DFT results

Ti4Ge2AlPb (#10) was studied in HSE06, where its volume equals 19 Å³ per atom.

HfZr2N (100) (#71) (9.9 Å thin film) was studied in HSE06, where its density of states within about 0.2 eV of the Fermi level equals 0.591 states/eV per atom.

Within HSE06, a (001) surface slab of MgScPt (approximately 8 Å thick, indexed in the ordered unit cell, with Ti on the outermost Sc sites) is found to have a work function of 3.9 eV.

Within PBEsol, La3Pd2Si2N3 (#139) is found to have a lowest optical phonon at the zone centre (negative if imaginary) of 79.54 cm⁻¹.